InGaZnO4 (P2/m), Ga on Zn's site next to a vacancy of Zn, Ga and Zn ordered in rows, charge 0, spin 1/2, about Cs symmetry, nucleus: In with 6 O at 2.12 to 2.22 Å, 2.22 Å from the atom with the most spin by DD-PBE0 on HSE06 geometries (remark: this charge is never the stable one) -> C_Q(¹¹⁵In) 150 MHz, Voronoi spin population of the atom -0.005 electrons
amorphous SiO2 with 4.1 OH per nm², Si atom (in C2H6ClSi; bonded to 2 C and Cl, and to O of the surface) of the adsorbed product of the step O-H* + SiMe3Cl → O-SiMe2Cl* + CH4, coverage 0.69 per nm² by HSE06 ΔSCF on r2SCAN+rVV10 geometries (remark: its lab check passed, but had no case like this; one small patch, and a learned potential made the glass; the surface is metastable, as it has a lower form; the product may have lower forms) -> binding energy E_b of the silicon 2p3/2 level with respect to the vacuum level of the surface without adsorbates (calibrated to one measured line) 107.88 eV, Si 2p3/2 CLS relative to the substrate component -1.03 eV
Si(001)-(2×1)-Cl surface with the in-plane lattice strained +1.5% from its unstrained value, reaction SiCl2(g) + Cl* → SiCl3* (insertion in a surface bond) at a surface Si atom, 2.44 nm² cell by r2SCAN+rVV10 -> length of the newly formed Si-Si bond in the product 2.35 Å, product-state bond length of the newly formed Si–Cl bond 2.05 Å
HCOO overlayer on Ru(0001), 1.02 nm² cell by optB88-vdW//rev-vdW-DF2 (remark: lies above a mixture of thinner and denser layers in rev-vdW-DF2) -> average formation energy per adsorbate at a coverage of 2.9 nm⁻², relative to gas-phase H₂O, CH₄ and H₂ 0.44 eV, average formation energy per adsorbate at a coverage of 3.9 nm⁻², relative to gas-phase H₂O, CH₄ and H₂ 0.42 eV
Ge (Fd-3m) with Bi on 0.781% of the Ge sites (3.4×10²⁰ cm⁻³), periodic array of neutral dopants, at the undoped r2SCAN lattice, no spin-orbit coupling, conduction band edge taken at L by TASK on r2SCAN geometries (remark: the same calculation in HSE06 missed its lab check; the sampled k-points may miss some valleys) -> optical band gap widening (undoped host, same electron concentration, jellium background) 0.370 eV, optical effective mass m*_opt of the dopant-free host with as many extra electrons and a uniform neutralizing background 0.149 mₑ, unscreened ω_p of the jellium-compensated pristine host at equal electron concentration 1.78 eV
(112̄0)-cut slab of B4 (wurtzite, P63mc) ZnO with 3 cationic layers and vacuum on both sides, bare by HSE06 on r2SCAN+rVV10 geometries (remark: this method missed its lab check; the k-mesh can miss a band edge) -> ionisation energy I from bulk E_v (mean of top and bottom faces) 6.67 eV
gas-phase reaction W(PF3)4 → W(PF3)3 + PF3 by a collision-limit estimate on ωB97M-V//PBE0-D3(BJ) (remark: not checked against measurements) -> log₁₀ of the upper-bound high-pressure-limit rate coefficient in s⁻¹ at 200 °C 0.1, log₁₀ of the upper-bound high-pressure-limit rate coefficient in s⁻¹ at 300 °C 3.4, log₁₀ of the upper-bound high-pressure-limit rate coefficient in s⁻¹ at 400 °C 5.7
O-atom loss on electron ionization of gaseous NbOBr₃ (products: NbBr₃⁺ + O + 2 e⁻) by ωB97M-V//ωB97X-D3(BJ) (remark: not checked against measurements) -> thermochemical threshold at 0 K 15.18 eV
RuAl (Pm3̄m), Ge substituting for Al at the (110) antiphase boundary, with a shift of 1/2[1-11], after sliding sideways from the ideal structure by PBEsol on r2SCAN geometries (remark: not checked against measurements) -> ΔE_seg (site adjacent to the fault plane, nearest position, negative = segregation favored) 0.127 eV, minimum segregation energy among sites near the fault, negative if attractive 0.014 eV
Mo self-diffusion along the Σ3 (111)[1-10] symmetric tilt grain boundary in bcc Mo by RPBE (remark: the same calculation in r2SCAN missed its lab check) -> E_vf of Mo 0.87 eV, formation energy E_f of the Mo self-interstitial defect 0.99 eV
the reaction Al(CH3)F2* → AlF2* + CH3* on Al-terminated Al3Ti(110) by optB88-vdW//rev-vdW-DF2 (remark: the same calculation in rev-vdW-DF2 missed its lab check; the top lies below the separated reactants or products) -> E_a from the adsorbed reactant 0.53 eV, energy of the activated complex relative to the reactant in the gas phase -1.33 eV
glassy HfO₂, one Ar atom, at one cell's bottleneck, in a ring of 5 Hf and 5 O atoms, centred 1.43 Å from the nearest atom of the undisturbed glass, closest contact Ar to O 2.46 Å, at the transition state by r2SCAN+rVV10 (remark: a learned potential made the glass; bonds of the glass change) -> QTAIM charge of Ar -0.02 e, maximum atomic displacement of the glass 1.61 Å, strain energy stored in the glass 3.57 eV, residual deformation energy of the host after guest removal 2.22 eV